Q: What does PBEsol ΔSCF on r²SCAN+rVV10 geometries give for a C atom (bonded to 2 O and C) of intact adsorbed acetic acid on amorphous HfO2 with 6.7 F atoms/nm² (0.84 nm⁻² coverage) (remark: not checked against measurements; one small patch, and a learned potential made the glass; the surface is metastable, as it has a lower form; at best metastable, as a reacted form is lower; a bond of the surface opens; less sure, as electrons probably drifted into a level that the hole pulls down)?
A: The core-level C 1s binding-energy shift (relative to C bonded to 2 O and C in gaseous AcOH) is -0.11 eV.